| formula | symmetry | case | theory | remark | result |
|---|---|---|---|---|---|
| a Si vacancy near the interface of Al2O3 on Si(001) | - | 3.0 Å into the Si from interface 2, the lower (001) face of Si against Al2O3, at a site bonded to 4 Si | r²SCAN | one site in one model; includes a wider rearrangement of the stack; the same calculation in HSE06 missed its lab check | (-1/-2) charge transition level above the Si VBM 0.60 eV |
| polar orthorhombic HfO2 | Pca2_1, #29 | Al_Hf-V_O pair, charge +2, spin 1/2, on the O site with 4 Hf at a mean 2.18 Å, about C1 symmetry, nucleus: Al with 6 O at 1.92 to 1.96 Å, part of the defect, 1.93 Å from the atom with the most spin | r2SCAN on HSE06 geometries | the electron may be partly the host's own | ²⁷Al quadrupolar coupling constant 2.72 MHz; Voronoi spin population of the atom -0.009 electrons |
| gas-phase oxidative addition Ir(EtCp)(CO) + NH3 → IrH(EtCp)(NH2)(CO) | - | - | ωB97X-D3(BJ) | - | activation entropy at 298 K and 1 bar relative to the separated reactants on the singlet surface -167.0 J/(mol K); zero-point energy correction to the activation enthalpy from separated reactants (singlet pathway) -1.7 kJ mol⁻¹ |
| clean Al(111) | - | N atom (bonded to 2 C and Si, and to Al of the surface) of intact adsorbed SiMe2(NMe2)2, at a coverage of 0.91/nm² | RPBE ΔSCF on r2SCAN+rVV10 geometries | its lab check passed, but had no case like this; the hole is probably overscreened in this small cell | N 1s core-level binding energy relative to EF (calibrated against one experimental peak) 400.03 eV |
| Cu substituting for Ta at the (10-12) twin boundary in WC-type TaN | - | substituting for Ta 2.3 Å from the boundary plane, one solute atom per 0.69 nm² | r²SCAN | not checked against measurements | energy change on moving the solute from a substitutional site in bulk TaN to the segregation site -0.26 eV |
| HfCl3I + HI → HfCl2I2 + HCl (gas-phase protonolysis) | - | - | r2SCAN-D4//ωB97X-D3(BJ) | the same calculation in ωB97M-V missed its lab check on transition metals' reaction enthalpies | 298 K reaction enthalpy 18.0 kJ mol⁻¹ |
| amorphous In-Ga-Zn oxide (In:Ga:Zn = 1:4:1) | - | O atom (neighbours Ga at 1.88 Å (which has 4 O), Zn at 1.95 Å (3 O), In at 2.16 Å (5 O); 2.08 Å from the defect) at an O vacancy holding one H (charge -1; as H on metal; the missing O was bonded to 1 In, 1 Ga and 1 Zn; nearest metals Ga at 1.7 Å, In at 2.0 Å, Zn at 2.2 Å, Ga at 3.2 Å and Ga at 3.7 Å) | LAK on r2SCAN geometries | such values missed their lab check; a learned potential made the glass; metals trap two of the electrons, and in HSE06 such forms are almost never as stable as charge +1 | oxygen-17 quadrupolar coupling C_Q 4.49 MHz; quadrupolar asymmetry 0.31 |
| oxygen interstitial near the heterointerface of an amorphous HfO2 film on amorphous Al2O3 | - | in amorphous Al2O3, 4.9 Å away from interface 1, relaxed coordination 2 × Al + 1 × O in charge state 0 and 3 × Al in charge state -2 | r²SCAN | one site in one model; a metastable level in HSE06; the defect moves or rebonds away from this site; not converged with the cell's size; its depth differs with its charge; the same calculation in HSE06 missed its lab check | (0/-1) charge transition level above the VBM of amorphous HfO2 1.42 eV; (-1/-2) charge transition level above the VBM of amorphous HfO2 1.17 eV |
| w-AlN | - | Co_Al defect, charge -1, spin 3/2, about C3v symmetry, nucleus: Al with 4 N at 1.84 to 1.91 Å, 3.11 Å from the atom with the most spin, mean of 6 alike | r2SCAN on HSE06 geometries | - | ²⁷Al quadrupolar coupling constant -4.49 MHz; Voronoi spin population of the atom 0.007 electrons |
| NO adsorbed on fluorinated wurtzite ZnO(10-10), with 11.9 F per nm² | - | coverage 0.75 per nm², intact | r2SCAN+rVV10 | the gap nearly closes, so it's sensitive to the cell and method; the surface is metastable, as it has a lower form | substrate deformation energy E_def,sub 0.11 eV; E(adsorbate in adsorbed geometry) − E(relaxed free adsorbate) 0.00 eV; adsorbate-surface interaction energy E_int at the adsorbed geometry -0.51 eV; ΔEc,nl on adsorption (nonlocal dispersion term) -0.15 eV; adsorption ΔZPE 0.04 eV; highest harmonic vibrational frequency of the adsorbate 1865 cm^-1 |
| clean W(110) | - | C atom (in C2H6Ga; bonded to 3 H and Ga, and to W of the surface) of the adsorbed product of the step GaMe3 → GaMe2* + Me*, at a coverage of 0.88/nm² | r2SCAN ΔSCF on r2SCAN+rVV10 geometries | not checked against measurements; the product may have lower forms | ΔBE(C 1s) vs. C bonded to 3 H and Ga in GaMe3(g) (adsorbate-free surface work function added) -1.28 eV; initial-state part of the C 1s shift (relative to C bonded to 3 H and Ga in gaseous GaMe3, after adding the adsorbate-free surface's work function) 1.58 eV; final-state (screening) part of the C 1s shift (relative to C bonded to 3 H and Ga in gaseous GaMe3, after adding the adsorbate-free surface's work function) -2.86 eV |
| hydroxyl-terminated hexagonal La2O3(0001) with a surface OH density of 10.0 nm⁻² | - | surface O atom (bonded to H and La, and to Al of the adsorbate; 0.2 Å above the adsorbate-free surface's top heavy atom) beside the adsorbed product of the step O-H* + O-AlMe2* → (O)2AlMe* + CH4 (earlier: AlMe3 monomer binds at O-H and loses Me as CH4), at a coverage of 0.83/nm² | r2SCAN ΔSCF on r2SCAN+rVV10 geometries | its lab check passed, but had no case like this; one of several forms of this termination; the surface is metastable, as it has a lower form; the product may have lower forms; a little less sure, as it converged slowly | binding energy Eb of the oxygen 1s level with respect to the vacuum level of the surface without adsorbates (calibrated to one measured line) 535.39 eV |
| reaction SiH3N(CH3)2* → N(CH3)2* + SiH3* on Ni/Si-terminated NiSi(111) precovered with 3.5 N(CH3)2 per nm² | - | slab area 1.16 × 10⁻¹⁴ cm² per cell | r2SCAN+rVV10//rev-vdW-DF2 | the same calculation in rev-vdW-DF2 missed its lab check on clean surfaces' barriers; an adsorbed state may be short-lived; the barrier may be far too high, as the path may not begin at the reactant's lowest pose; the layer rearranges into a higher form than its reference, and a lower one may exist; getting through the layer probably has a higher barrier | forward barrier Ea,fwd, referenced to the adsorbed reactant 0.53 eV |
| diffusion of the pair of substitutional Mn and a vacancy on Si sites in bulk fluorite NiSi2 | - | - | r²SCAN | not checked against measurements | energy barrier for migration 1.41 eV |
| gaseous HfFCl3 | - | name: trichlorofluorohafnium | G0W0@ωB97X-D3(BJ)//ωB97X-D3(BJ) | not checked against measurements | binding energy of occupied level 7, counted from the highest, with levels of like energy grouped 16.4 eV; binding energy of occupied level 8, counted from the highest, with levels of like energy grouped 25.1 eV; binding energy of occupied level 9, counted from the highest, with levels of like energy grouped 36.3 eV |
| monoclinic ZrO2 | P21/c | C on O's site next to Hf on Zr's site, charge -1, spin 1/2, on the O site with 4 Zr at a mean 2.21 Å, about C1 symmetry, nucleus: Zr with 6 O at 2.06 to 2.33 Å and 1 C at 2.19 Å, 2.19 Å from the atom with the most spin | r2SCAN on HSE06 geometries | this charge is never the stable one | quadrupole interaction constant eQV_zz/h for zirconium-91 -25.9 MHz; Voronoi spin population of the atom 0.022 electrons |